reidite (zirconium silicate), (001)-oriented surface, 8.0 Å film | DFT-PBE | surface energy 0.84 J/m^2
TiBiRu2O6 (R3, rhombohedral) | WC | highest spin magnetic moment among all atomic sites 0.452 Bohr magnetons
AgCuAl(010) (Imm2, orthorhombic), 7.9 Å film | DFT-PBEsol | density of electronic states g(E) within roughly 0.2 eV on either side of the Fermi level 0.315 states/eV per atom
2H-tantalum disulfide, two-dimensional crystal, 1 layer | vdW-DF-cx | calculated energy gap 0.00 eV
MnP, (001) film, about 9 Å thick, with Sb for the outermost P | RPBE | workfunction 4.65 eV
InGaAl2O6 (R3, rhombohedral), neutral indium antisite on the gallium site, 40-atom cell, from the pure elements | DFT-PBE | E_form 1.01 eV
ordered Sc0.5In0.5N (Amm2, orthorhombic), neutral indium monovacancy (site 2 of 3), 24-atom cell | WC (remark: doubtful: the moment doesn't fit the electron count, so bands are partly filled on this k-mesh) | net magnetic moment of the simulation cell (spin only) 0.818 Bohr magnetons | highest spin magnetic moment among all atomic sites 0.109 Bohr magnetons
Li2NiIn (F-43m), neutral Ni vacancy, 32-atom cell, from the pure elements | DFT-PBE (remark: doubtful: it includes the strain energy of another functional's geometry) | E_form 0.44 eV